Simulation summary

Zn on C's site in HfC (Fm-3m) (rich limits set by the pure elements or spontaneous vacancies, ignoring other compounds) was studied in optB86b-vdW on r²SCAN geometries (remark: not checked against measurements), where its heat of solution of bulk zinc at the Hf-rich limit equals 2.27 eV and its heat of solution of bulk zinc at the C-rich limit equals 3.69 eV.

Within r²SCAN with half a core hole, an O atom (neighbours In at 2.06 Å (which has 5 O), In at 2.15 Å (5 O), In at 2.20 Å (5 O), In at 2.33 Å (6 O)) in amorphous-phase In2O3 (defect-free, quenched sample 6, 1 eV broadening, energy scale calibrated to ZnO's measured peak) (remark: not checked against measurements; a learned potential made the glass) is found to have an O K-edge σ_abs at peak 1 of 2 of 1.25 Mb and a X-ray absorption cross-section σ at the 2nd of 2 O K-edge peaks of 0.82 Mb.

the reaction Al(CH3)2(Cp)* → Al(CH3)2* + (Cp)* on Al-terminated D023-ZrAl3(110) was studied in RPBE//rev-vdW-DF2 (remark: this method puts whole depositions too far uphill), where its reaction energy for separately adsorbed reactants and products equals -0.45 eV.

Au on Si's site next to Sb on Si's site in diamond cubic Si (Fd-3m) (charge +1, spin 1/2, about Cs symmetry, nucleus: Au with 3 Si at 2.41 to 2.42 Å and 1 Sb at 2.61 Å, part of the defect, 2.42 Å from the atom with the most spin) was studied in DD-PBE0 on HSE06 geometries (remark: transition-metal guests' couplings missed their lab check; the ground state is unsure), where its A_iso(¹⁹⁷Au) equals -24.3 MHz and its axial hyperfine constant b of the ¹⁹⁷Au nucleus (where A∥ = a + 2b) equals 17.5 MHz.

A pair made of a Be dopant on a Si site and a Ge dopant on a Si site in 4H-silicon carbide (4H polytype, charge -1, spin 1/2, on the hexagonal site of Si and the hexagonal site of Si, about C1 symmetry) was studied in DD-PBE0 on HSE06 geometries, where its net unpaired spin on all beryllium atoms combined equals 0.05 electrons, its net unpaired spin on all carbon atoms combined equals 0.90 electrons, its net unpaired spin on all germanium atoms combined equals 0.01 electrons and its net unpaired spin on all silicon atoms combined equals 0.04 electrons.

A Ti interstitial in cubic lanthanum oxide was studied in r²SCAN with HSE06 band edges (remark: a lower state may be missing; an unsure finite-size correction; such peaks were too low in GaN), where its Eem (radiative h⁺ capture, initial charge +3) equals 1.98 eV.

Within HSE06 hybrid DFT, a V_O–2F complex near the a-Al2O3/β-Ga2O3(-201) interface (1.1 Å into the β-Ga2O3 from interface 1) (remark: one site in one model; includes a wider rearrangement of the stack; not checked against measurements) is found to have a binding energy (positive if bound) relative to 2 separate atoms of interstitial F 4.5 Å into the β-Ga2O3 (Fermi level at the VBM of β-Ga2O3) of 10.00 eV and a binding energy (positive if bound) relative to 2 separate atoms of interstitial F 4.5 Å into the β-Ga2O3 (Fermi level at mid-gap of β-Ga2O3) of 5.81 eV.

As on N's site next to Mn on Ga's site in wurtzite GaN (P63mc) (in its lowest form at each charge) was studied in DD-r²SCAN (remark: not checked against measurements), where its relaxation volume at charge +1, Fermi level at the top of the valence band equals 15.4 Å^3, its Ω_rel for q = +1 with EF at the conduction-band minimum equals 21.4 Å^3, its change in formation energy per unit tensile biaxial strain in the (001) plane for charge state +1 with the Fermi level at the valence band maximum equals -409 meV/%, its strain sensitivity of the defect formation energy under [100] uniaxial tensile stress, signed minimum over orientations (q = +1, Fermi level at VBM) equals -186 meV/% and its maximum strain derivative of the defect formation energy over orientations, uniaxial tension along [100], charge state +1, Fermi level at the VBM equals -114 meV/%.